DFT results

Q: What does DFT (r2SCAN) give for interfacial Cu in the Ru(0001)/N-TiN(111) coincidence interface (N-terminated TiN) (most energetically favourable site, 1 impurity atom per 1.01 nm², cell matching 16:13, misorientation 13.9°, strain on TiN 0.3%/0.3%) (remark: an idealized interface, with no sites tried inside the TiN)?
A: The minimum Cu-N distance from the solute is 2.27 Å, the minimum Cu-Ru distance from the solute is 2.61 Å, the minimum Cu-Ti distance from the solute is 2.97 Å, the Bader charge of solute Cu is 0.34 e and the Voronoi cell volume of the Cu solute is 12.9 Å3.